First-principles data

We ran optB88-vdW//r²SCAN+rVV10 on the reaction [C2H3O2]* + Ta(NMe2)5 → NMe2* + [C2H3O2]Ta(NMe2)4 (Ta(NMe2)5 = pentakis(dimethylamido)tantalum) at a full inhibitor layer of acetic acid (bound by AcOH + OH* → C2H3O2* + H2O; 0.7 per nm²) on methylated amorphous SiO2 with 2.8 Si-CH3/nm² and 1.4 OH/nm² (model of SiOCH) (lateral cell area: 1.45 nm²) (remark: not checked against measurements; one patch of a glass that a learned potential made; the slab may have a lower form) and found that its transition-state energy relative to the separated reactants is 1.13 eV, its E_TS − E_IS, with the adsorbed state as initial state (IS) is 2.07 eV, its E(adsorbed products) − E(separated reactants) is -1.96 eV and its energy of the separated products relative to the separated reactants is -0.80 eV.